Compound, System, Theory, Remark, Ta 4f core-level binding energy shift relative to substitutional Ta on the Zr site in charge state +1 [eV], "Initial-state component of the Ta 4f XPS chemical shift, referenced to tantalum substituting for zirconium in the +1 charge state [eV]", Final-state relaxation contribution to the Ta 4f BE shift (reference: Ta on the Zr sublattice at charge +1) [eV]
baddeleyite (zirconium oxide), "(Hf_Zr + Ta_Zr) complex, charge +1, atom: Ta with 7 O at 1.94 to 2.22 Å, part of the defect", r²SCAN ΔSCF, "such values missed their lab check, which had only other elements; the frozen core may make Ta's shifts 10 to 20% too large", -0.01, -0.01, 0.00